First-principles data

PBE gives FeCo2Zn (P4/mmm) a calculated Eg of 0.00 eV.
PBE predicts that zincblende cuprous chloride has a calculated Eg of 0.38 eV. When CuCl (F-43m) is measured, the band gap is 3.5 eV (direct).
revPBE+SOC gives the (010) Nb2AsP surface (Imm2) (film thickness 6.8 Å) a calculated Eg of 0.00 eV.
PBE predicts that InGa4Al3Sb6As2 (Pm) has a calculated Eg of 0.18 eV.
HSE06 gives Li2VBiO6 (R3) a calculated Eg of 2.40 eV.
PBEsol predicts that the (010) surface of SrSO3 (P21/m) (13.1 Å film) has a calculated Eg of 3.84 eV.
HSE06@PBE predicts that Ag2MgC2O6 (P-1) has a calculated Eg of 3.20 eV.
PBE gives the (11-20) surface of ZnSiN2 (R3m) (9.3 Å film) a calculated Eg of 1.13 eV.